a-AsSbSe (atomic ratio As:Sb:Se = 48:14:38); r²SCAN with HSE06's shift (remark: a learned potential made the glass; this method failed a lab check: Tauc gap, between like materials); theoretical Tauc gap energy E_T: 1.15 eV
a-Hf–Si–Ti–Al–O (17.1 at.% Hf, 8.4 at.% Si, 6.4 at.% Ti, 1.7 at.% Al and 66.4 at.% O); r²SCAN with HSE06's shift (remark: a learned potential made the glass); theoretical Tauc gap energy E_T: 4.50 eV; optical constant n at 633 nm: 1.967